Formula; Symmetry; System; Method; Remark; Surface energy per unit area [J m⁻²]
ZrCoSn(30-32); P-62m, hexagonal; -; DFT (r2SCAN); -; 1.58
MgHfN2(001); I4_1/amd, tetragonal; -; r²SCAN+rVV10; -; 1.63
Ta3Sb; Pm-3n; (111) surface; DFT (r2SCAN); -; 2.16
Y2CrSbO7; Imma; (010) surface; DFT (r2SCAN); may be polar; 1.50
Ca2LaTaO6(10-1); Pc, monoclinic; -; DFT (r2SCAN); -; 1.22
In3GaSb4; P-43m; (210) surface; r²SCAN+rVV10; perhaps lowered by a distortion; 0.49
PrPd2Sn4(510); Cmcm, orthorhombic; -; r²SCAN+rVV10; -; 1.08
Pd5InP; P4/mmm; (201) surface; DFT (r2SCAN); -; 1.53
V6AlGe(111); Pm-3, cubic; -; DFT (r2SCAN); -; 2.30
Ti4AgIn(103); P4/mmm, tetragonal; -; DFT (r2SCAN); -; 1.70
VMo5B4(100); P4/m, tetragonal; -; DFT (r2SCAN); -; 3.41
ZnGaAlS4(102); I-4, tetragonal; -; DFT (r2SCAN); -; 0.71